Computed values

At the PBEsol+DMFT level, the point defect Mn_Pt (site 3 of 3) in orthorhombic Pt5Pd2Zn [Pbam, #55] (Mn doping level: 10%) shows a largest lasting moment of a d shell in the paramagnet of 3.885 μB and a largest instantaneous moment of a d shell of 3.984 μB.
According to PBEsol+DMFT, tetragonal Sc2ZrCo3 [P4/mmm, #123] has a largest lasting moment of a d shell in the paramagnet of 0.370 μB, a largest instantaneous moment of a d shell of 1.468 μB and a mass enhancement of the quasiparticles of 1.661.
According to PBEsol+DMFT, the point defect P_C (site 1 of 8) in monoclinic Zr3NbSi4C8 [Pm, #6] (on 1 of 16 sublattice sites) has a largest lasting moment of a d shell in the paramagnet of 0.159 μB and a largest instantaneous moment of a d shell of 1.678 μB.
According to PBEsol+DMFT, Co substituting for Cr in CrPt2Pd [P4/mmm] (1 in 8) has a largest lasting moment of a d shell in the paramagnet of 3.729 μB and a largest instantaneous moment of a d shell of 3.928 μB.
According to PBEsol+DMFT, a (11-20) thin film of SrIrNiZn (thickness: approx. 8 Å) has a largest lasting moment of a d shell in the paramagnet of 0.190 μB, a largest instantaneous moment of a d shell of 0.997 μB and a mass enhancement of the quasiparticles of 1.327.
At the PBEsol+DMFT level, tetragonal ZrMnGe [I4/mmm, #139] shows a largest lasting moment of a d shell in the paramagnet of 3.190 μB and a largest instantaneous moment of a d shell of 3.445 μB.
According to PBEsol+DMFT, the point defect Au_Ni (next to 3 Fe and 9 Ni) in trigonal FeCo3Ni8 [P-31m, #162] (on 1 of 24 sublattice sites) has a largest lasting moment of a d shell in the paramagnet of 2.517 μB and a largest instantaneous moment of a d shell of 2.745 μB.
According to PBEsol+DMFT, monoclinic TiTaO4(0 1 0) surface [P2/c, #13] (16.9 Å thick layer) has a largest lasting moment of a d shell in the paramagnet of 0.936 μB and a largest instantaneous moment of a d shell of 1.329 μB.